DFT results

According to r2SCAN with HSE06 band edges, CuGa2 on GaN(000-1) (remark: this method failed its lab check) has an n-SBH of 0.32 eV and a p-SBH of 2.83 eV. At the r²SCAN level, Ga in place of Si at the interface of NiSi(010) on Si(001) (1.69×10¹⁴ per cm²) (remark: an idealized interface; this method failed its lab check) shows an energy on the substitutional site in the interior of Si relative to the main interface site of 0.94 eV, a ΔE (substituting for Si in Si atomic layer 7, with respect to the main interfacial site) of 0.91 eV, a solute energy relative to the main interface site (Si site, third atomic layer on the Si side) of 0.59 eV, a substitutional impurity energy in the first atomic plane of silicon, referenced to the principal interfacial site of 0.10 eV, an E$_{rel}$ (Si site, NiSi atomic layer 2, main interface site = 0) of 0.00 eV and an energy on the Si site in the third NiSi atomic layer relative to the main interface site of 0.10 eV. According to HSE, F as an interstitial at the interface of SiO2 on Si0.5Ge0.5(001) (1.62×10¹⁴ per cm²) (remark: another sort of site lies lower; includes band bending; a lone dopant may differ; an idealized interface; this method failed its lab check) has a dopant-induced potential step at the SiO$_2$/Si$_{0.5}$Ge$_{0.5}$ interface (positive when SiO$_2$ bands rise relative to Si$_{0.5}$Ge$_{0.5}$) of 0.30 eV. According to r2SCAN+rVV10 with HSE06 band edges, F-43m CdSe(100) on F-43m AlSb(100), fit 2 has a valence-band offset (CdSe minus AlSb) of -0.78 eV. At the dielectric-dependent PBE0 level, the InGaAs$_2$–amorphous Si$_2$Y$_2$O$_7$ interface (remark: a learned potential made the glass; this method failed its lab check) shows a computed band gap of the dielectric of 7.298 eV. At the HSE level, substitutional Sb on Ge or Si sites at the Si$_{0.5}$Ge$_{0.5}$/Si(001) interface (incorporated dose: 1.69x10^14 at/cm2) (remark: the alloy is an ordered stand-in) shows an energy on the substitutional site in the interior of Si relative to the main interface site of 0.00 eV, a solute energy relative to the main interface site (Si site, third atomic layer on the Si side) of 0.00 eV, a substitutional impurity energy in the first atomic plane of silicon, referenced to the principal interfacial site of 0.01 eV and an E$_{rel}$ (Ge site, Si$_{0.5}$Ge$_{0.5}$ interior, main interface site = 0) of 0.05 eV. At the r²SCAN level, the AlGaN$_2$(000$\bar{1}$)–Pt$_3$Ga interface shows an interface energy per unit area of 1.26 J/m². At the r2SCAN+rVV10 level, InP(110) (F$\bar{4}$3m)/InGaAs$_2$(100) (P$\bar{4}$m2) [zincblende (110)] (remark: not checked against measurements) shows a valence-band offset (InP minus InGaAs$_2$) of -0.45 eV and a conduction-band offset (InP minus InGaAs$_2$) of 0.37 eV. According to r²SCAN, Pb_Ge at the GaAs/Ge(001) heterointerface (incorporated dose: 1.55x10^14 at/cm2) has an energy on the substitutional site in the interior of Ge relative to the main interface site of 0.24 eV, a ΔE (substituting for Ge in Ge atomic layer 7, with respect to the main interfacial site) of 0.24 eV, a solute energy relative to the main interface site (Ge site, third atomic layer on the Ge side) of 0.21 eV, an energy difference ΔE (substitutional site in the 2nd Ge atomic plane minus main interfacial site) of 0.34 eV and a substitutional impurity energy in the first atomic plane of germanium, referenced to the principal interfacial site of 0.00 eV. At the r2SCAN with HSE06 band edges level, the CdTe(001)–Mo interface (remark: this method failed a lab check: a barrier's change between two contacts on one III–V crystal; this method failed a lab check: a barrier's change between two nitrides or other such compounds on Si or Ge) shows an n-SBH of 0.55 eV and a p-SBH of 0.69 eV. Experiment gives Mo on CdTe a Schottky barrier for holes of 0.51 eV (film, back contact of CdTe solar cell, highest value found, J-V-T). At the r2SCAN+rVV10 level, V$_2$MoO$_8$(010) (Cmm2) with a ZrTe(10$\bar{1}$0) (P$\bar{6}$m2) overlayer shows a minimum interfacial distance of 3.19 Å and an interfacial dipole of -1.49 eV. According to r2SCAN+rVV10 with HSE06 band edges, monolayer Sb2Te3 on W(111) (remark: the sheet didn't stay whole; this method failed a lab check: a barrier's change between two contacts, against spectra) has an n-SBH of 0.023 eV and a p-SBH of 0.711 eV. At the r2SCAN with HSE06 band edges level, the Si(110)–Ti$_5$Si$_3$ interface, with Sc segregation (remark: this method failed its lab check) shows an n-SBH of 0.27 eV and a p-SBH of 0.85 eV. At the r2SCAN with HSE06 band edges level, the InAs(110)–CuS$_2$ interface (remark: this method failed its lab check) shows an n-SBH of -0.44 eV and a p-SBH of 0.69 eV. At the r²SCAN level, the single-layer MoS$_2$–amorphous Ga$_{0.5}$Si$_{0.5}$O$_{1.07}$N$_{0.46}$ interface (remark: a learned potential made the glass; this method failed its lab check) shows a density of the dielectric of 3.483 g/cm3 and an optical dielectric constant of the insulator of 3.015. At the r2SCAN+rVV10 level, I41/amd Sn(110) on P-3m1 PtS2(0001) (remark: this method failed a lab check: work of separation) shows a work of separation of 0.44 J/m².